| compound | space group | functional | result |
|---|---|---|---|
| ZnCd$_{2}$S$_{2}$Te | P3m1, #156 | PET-OMAD-S+D3(BJ) (machine-learned potential) | c$_{44}$ 13.02 GPa; Poisson's ratio from the Hill-averaged bulk and shear moduli 0.375; polycrystalline longitudinal elastic wave velocity v$_{l}$ 3.831 km/s; speed of sound (shear waves, polycrystal) 1.715 km/s; Θ$_{D}$ (elastic) 197.3 K |
| BiSnIn$_{2}$Au$_{2}$ | R3m, #160 | PET-OMat-S (machine-learned potential) | c$_{44}$ 8.30 GPa; Poisson's ratio from the Hill-averaged bulk and shear moduli 0.429; polycrystalline longitudinal elastic wave velocity v$_{l}$ 2.643 km/s; speed of sound (shear waves, polycrystal) 0.931 km/s; Θ$_{D}$ (elastic) 105.6 K |
| CoMgLi$_{2}$F$_{6}$ | R3, #146 | DFT-PBEsol | c$_{44}$ 38.57 GPa; maximum atom-resolved spin moment 2.617 μB; Poisson's ratio from the Hill-averaged bulk and shear moduli 0.290; polycrystalline longitudinal elastic wave velocity v$_{l}$ 6.097 km/s; speed of sound (shear waves, polycrystal) 3.314 km/s; Θ$_{D}$ (elastic) 508.4 K |
| Ga$_{5}$InBAs$_{7}$ | R3m, #160 | GFN1-xTB (tight binding) | c$_{44}$ 25.87 GPa; Poisson's ratio from the Hill-averaged bulk and shear moduli 0.332; estimated Vickers hardness (empirical correlation) 3.725 GPa |